orthorhombic Zn5Au3Ba2 (Ibam, no. 72); r2SCAN; average Bader charge of Ba 1.31 e; average Bader charge of Au -1.01 e; average Bader charge of Zn 0.08 e
rhombohedral ZnIr2Sc4 (R-3m, no. 166); r2SCAN; average Bader charge of Sc 1.52 e; average Bader charge of Ir -2.70 e; average Bader charge of Zn -0.68 e
monoclinic CeLaK2Te4 (P2/m, no. 10); r2SCAN+rVV10; average Bader charge of K 0.80 e; average Bader charge of La 1.76 e; average Bader charge of Ce 1.72 e; average Bader charge of Te -1.27 e
La4SbPTe2 (P2/m); r2SCAN+rVV10; average Bader charge of La 1.58 e; average Bader charge of Sb -1.69 e; average Bader charge of P -1.89 e; average Bader charge of Te -1.37 e
cubic Sn3FeTe (Pm-3m, no. 221); r2SCAN+rVV10; average Bader charge of Fe -0.41 e; average Bader charge of Sn 0.43 e; average Bader charge of Te -0.89 e
tetragonal SnSr2Ge2 (P4/mbm, no. 127); r2SCAN; average Bader charge of Sr 1.34 e; average Bader charge of Sn -0.52 e; average Bader charge of Ge -1.08 e
monoclinic CrLi3F6; r2SCAN+U; average Bader charge of Li 0.92 e; average Bader charge of Cr 2.06 e; average Bader charge of F -0.80 e
rhombohedral SbAs3 (R3m, no. 160); r2SCAN+rVV10; average Bader charge of Sb 0.42 e; average Bader charge of As -0.14 e
monoclinic C10H24N2O4 (C2/m, no. 12); r2SCAN+rVV10; average Bader charge of C 0.40 e; average Bader charge of H 0.15 e; average Bader charge of O -1.28 e; average Bader charge of N -1.17 e
triclinic C9H12O4 (P-1, no. 2); r2SCAN+rVV10; average Bader charge of C 0.37 e; average Bader charge of H 0.13 e; average Bader charge of O -1.24 e
rhombohedral TiF (R-3m, no. 166); r2SCAN+U+rVV10; average Bader charge of Ti 0.80 e; average Bader charge of F -0.80 e
Cs6CaS4 (P63mc); r2SCAN+rVV10; average Bader charge of Cs 0.76 e; average Bader charge of Ca 1.46 e; average Bader charge of S -1.50 e
monoclinic CoMn3B4 (Pm, no. 6); r2SCAN; average Bader charge of Mn 0.72 e; average Bader charge of Co 0.22 e; average Bader charge of B -0.59 e
Y3Au4Sn2Si2 (Immm); r2SCAN; average Bader charge of Y 1.73 e; average Bader charge of Au -1.15 e; average Bader charge of Sn 0.12 e; average Bader charge of Si -0.41 e
Sc2Mg2CuAuZn2 (P-4m2); r2SCAN; average Bader charge of Sc 1.49 e; average Bader charge of Mg 1.56 e; average Bader charge of Cu -1.60 e; average Bader charge of Au -2.14 e; average Bader charge of Zn -1.18 e
rhombohedral ScRb2CsI6 (R3, no. 146); r2SCAN+rVV10; average Bader charge of Cs 0.81 e; average Bader charge of Rb 0.85 e; average Bader charge of Sc 1.83 e; average Bader charge of I -0.72 e
tetragonal Rh2FeTi (P4/mmm, no. 123); r2SCAN; average Bader charge of Ti 1.51 e; average Bader charge of Fe 0.44 e; average Bader charge of Rh -0.98 e
orthorhombic MgSr2AsP (Cmc2_1, no. 36); r2SCAN+rVV10; average Bader charge of Sr 1.41 e; average Bader charge of Mg 1.56 e; average Bader charge of As -2.15 e; average Bader charge of P -2.23 e
MnB (I41/amd); r2SCAN; average Bader charge of Mn 0.70 e; average Bader charge of B -0.70 e
orthorhombic MgBaSi (Pnma, no. 62); r2SCAN; average Bader charge of Ba 1.14 e; average Bader charge of Mg 1.41 e; average Bader charge of Si -2.55 e
Ca3ZnGa2 (Cmmm); r2SCAN; average Bader charge of Ca 1.30 e; average Bader charge of Zn -1.16 e; average Bader charge of Ga -1.37 e
monoclinic PaRb2F7 (C2/c, no. 15); r2SCAN; average Bader charge of Rb 0.93 e; average Bader charge of Pa 3.32 e; average Bader charge of F -0.74 e
tetragonal UPTe (I4/mmm, no. 139); r2SCAN; average Bader charge of U 1.69 e; average Bader charge of P -0.82 e; average Bader charge of Te -0.87 e
tetragonal ordered NaLiSe0.5S0.5 (P4mm, no. 99); r2SCAN; average Bader charge of Na 0.84 e; average Bader charge of Li 0.87 e; average Bader charge of Se -1.70 e; average Bader charge of S -1.73 e
monoclinic ScLi4SbO6 (C2, no. 5); r2SCAN; average Bader charge of Li 0.90 e; average Bader charge of Sc 2.07 e; average Bader charge of Sb 2.99 e; average Bader charge of O -1.45 e
monoclinic GaCaSrGeN (P2_1/m, no. 11); r2SCAN; average Bader charge of Sr 1.42 e; average Bader charge of Ca 1.44 e; average Bader charge of Ga 0.30 e; average Bader charge of Ge -1.34 e; average Bader charge of N -1.83 e
orthorhombic Rh5Sc6 (Immm, no. 71); r2SCAN; average Bader charge of Sc 1.52 e; average Bader charge of Rh -1.82 e
VTe4 (P4/nbm); r2SCAN+rVV10; average Bader charge of V 1.15 e; average Bader charge of Te -0.29 e
orthorhombic AlRuMo2 (Immm, no. 71); r2SCAN; average Bader charge of Mo -0.01 e; average Bader charge of Ru -1.67 e; average Bader charge of Al 1.68 e
tetragonal Zn4AuAg3Sr2 (P-4m2, no. 115); r2SCAN; average Bader charge of Sr 1.43 e; average Bader charge of Ag -0.67 e; average Bader charge of Au -0.98 e; average Bader charge of Zn 0.03 e
orthorhombic Sn2NiSc3 (Pnma, no. 62); r2SCAN; average Bader charge of Sc 1.43 e; average Bader charge of Ni -1.05 e; average Bader charge of Sn -1.62 e
hexagonal ordered V2In0.5Al0.5N (P-6m2, no. 187); r2SCAN; average Bader charge of V 1.04 e; average Bader charge of In -0.50 e; average Bader charge of Al -0.19 e; average Bader charge of N -1.73 e